Simulation summary

Calculations on interstitial B in MgZn3Se4 (P-43m) (an ordered alloy) with r2SCAN yield a QTAIM charge of the B atom with the defect in the +3 charge state of 0.84 e, a QTAIM charge of the B atom with the defect in the +1 charge state of 0.50 e, a QTAIM charge of the B atom with the defect in the 0 charge state of 0.21 e and a QTAIM charge of the B atom with the defect in the -1 charge state of 0.04 e.

With ωB97M-V/SMD//B3LYP-D4, we obtain for the second transition state in the aqueous cleavage of the Si-O bond of Si(OH)2-O in the ring Si(OH)2O(SiH2O)4 (a cluster model of SiO2) by HO2⁻ (keeping its O-O bond) (3 further explicit waters, etchant at 1 mol/L, associative path; at this point: Si-O breaks) a Wiberg index of the scissile Si–O bond to the leaving group of 0.20, an IAO net charge q(Si) of the central atom of 1.88 e and an IAO partial charge of the leaving oxygen atom of -1.02 e.

Calculations on Zr diffusion along the Cu(111)/N-terminated WC-type TaN(0001) coincidence interface (surface cell ratio 4:3, misorientation 30°, ε1 = -0.6% and ε2 = -0.6% in TaN) with r2SCAN (remark: this method missed its lab check; an idealized interface) yield an energy penalty for substitutional occupancy by Zr relative to its most stable state there of 0.11 eV and a substitutional zirconium–copper vacancy pair energy relative to the most stable zirconium state there of 0.00 eV.

With HSE06 at r2SCAN's lattice, we obtain for the Sc<sub>Ga</sub>–N<sub>i</sub> center in hexagonal GaN (charge +2, Cs symmetry, local vibrational mode: the highest of 3, mainly a stretch of N-N) a wave number within the harmonic approximation of 1997 cm⁻¹.

With HSE06-D3(BJ)//r2SCAN+rVV10, we obtain for the reaction B-N-H* + AlMe3 → B-N-AlMe2* + CH4 (next cycle's ligand exchange; following N-H* + BCl3 → N-BCl2* + HCl and then N-BCl2* + NH3 → N-BCl(NH2)* + HCl and then N-BCl(NH2)* + NH3 → N-B(NH2)2* + HCl; the grafted B is bonded to one NH of the surface) on β-Si<sub>3</sub>N<sub>4</sub>(0001) surface with 6.0 NH<sub>2</sub>/nm² and 6.0 NH/nm² (slab area 1.50 nm² per cell) (remark: r2SCAN+rVV10 missed its lab check on barriers) an energy barrier relative to the adsorbed reactants of 1.27 eV, a transition-state energy relative to the separated reactants of -0.19 eV and a backward activation energy from the adsorbed product complex of 1.86 eV.

Calculations on wurtzite AlN co-doped with Ga (8.33% of cation sites) and Lu (8.33% of cation sites) (no applied stress, one quasirandom Al<sub>40</sub>Ga<sub>4</sub>Lu<sub>4</sub>N<sub>48</sub> supercell, lowest-energy route found for polarity inversion of 48 f.u., path unconstrained) with HSE06 on r2SCAN+rVV10 geometries (remark: not checked against measurements) yield a ferroelectric switching energy barrier of 80.7 meV per formula unit.

Calculations on a Zn atom (bonded to 4 O at 1.92 to 2.00 Å) in amorphous phase of In-Ga-Zn-O with 1:3:6 cation stoichiometry (melt-quench model no. 8, without defects) with LAK on r2SCAN geometries (remark: such values missed their lab check; a learned potential made the glass) yield a ⁶⁷Zn quadrupolar coupling constant C_Q of 24.5 MHz.

With HISS, we obtain for S on O's site next to interstitial H in monoclinic HfO2 (P21/c) (on the O site with 3 Hf neighbours at a mean 2.08 Å, net spin 0 μB at charge +1 and 1 μB at charge 0) (remark: one charge is never the lowest (negative U); such values missed their lab check) a vertical photoionization energy for electron emission from charge state 0 of 1.54 eV.

With r2SCAN-D4//ωB97X-D3(BJ), we obtain for the gas-phase dissociative electron attachment e⁻ + Hf(NMe2)3(SMe) → Hf(NMe2)2(SMe)⁻ + NMe2 (remark: not checked against measurements) a thermochemical reaction threshold ΔE(0 K) of 3.79 eV.

With r2SCAN, we obtain for Na interstitial in a-Ru<sub>80</sub>P<sub>20</sub> (starting positions at the largest voids, after relaxation, mean over sites) (remark: not checked against measurements; a learned potential made the glass) a heat of solution relative to bulk Na of 1.91 eV.

Calculations on a free-standing 0.94 nm diameter [001] nanowire of Al<sub>3</sub>Hf (I4/mmm, No. 139) (Al3Ti-type (D022), 36 atoms per axial period, composition Al<sub>27</sub>Hf<sub>9</sub>) with PBEsol on rescaled r2SCAN geometries (remark: partly reconstructed from the ideal cut; a lower structure may have been missed) yield a N(E<sub>F</sub>) of 0.536 states/(eV atom).

Calculations on an In atom (in C2H6In; bonded to 2 C, and to 2 O of the surface) of the adsorbed product of the step InMe3 → InMe2* + Me* on pristine rutile TiO<sub>2</sub>(110) (θ = 0.87 nm⁻²) with r2SCAN on r2SCAN+rVV10 geometries (remark: the product may have lower forms) yield an initial-state Bader charge of In (no core hole) of 1.42 e, a q<sub>Bader</sub>(In) with the core hole (hole charge included) of 1.83 e and a Bader electrons gained by the adsorbate upon core-hole creation (overestimates the charge transfer) of 0.23.

With r2SCAN, we obtain for an O atom (bonded to 4 Zn; 3.57 Å from the defect) at an O vacancy (charge +2; the missing O was bonded to 1 Ga and 3 Zn; nearest metals Zn at 2.3 Å, Zn at 2.4 Å, Zn at 2.5 Å, Ga at 3.1 Å and Zn at 3.4 Å) in a-Ga-Zn-O (cation ratio Ga:Zn = 1:5) (remark: such values missed their lab check; a learned potential made the glass; includes a lasting rearrangement of the glass) a ¹⁷O quadrupole coupling constant (C_Q) of 1.66 MHz and an asymmetry parameter of the nuclear quadrupole interaction of 0.77.

Calculations on a single quintuple layer of Ga<sub>2</sub>Se<sub>2</sub>Te in the α-In<sub>2</sub>Se<sub>3</sub> type with Se-Ga-Te-Ga-Se atomic sheets from the bottom (in a form that is polar, but stacked as AbBaC, on its own relaxed lattice) with r2SCAN+rVV10 (remark: not checked against measurements; rough, as the gap is nearly or fully closed; the gap closes away from the polar form, so it's sensitive to the k-mesh; the polar form is unstable) yield an energy difference ΔE with respect to the polar phase of -1.17 meV per 5-atom cell.

Calculations on the reaction Al(CH3)3* + RuF5* → Al(CH3)3F* + RuF4* on Al/Ru-terminated RuAl(110) with r2SCAN+rVV10//rev-vdW-DF2 (remark: this method puts whole depositions too far uphill; a bond is so stretched that an adsorbate may be little more than its pieces; the energy of spin polarization is rev-vdW-DF2's; the slab's lower magnetic state isn't used) yield a reaction energy with each species adsorbed separately of -0.80 eV.

Calculations on the ligand transfer O* + CF4 → O-CF3* + F*, which hands F to a top Si atom (originally bonded to 4 O) on amorphous SiO2 with 1.4 free OH per nm² (1.45 nm² cell) with r2SCAN+rVV10 (remark: one patch of a glass that a learned potential made; the site is in a strained three-membered ring; the surface is metastable, as it has a lower form) yield a new F–Si bond length in the product of 1.58 Å and a new C–O bond length in the product of 1.32 Å.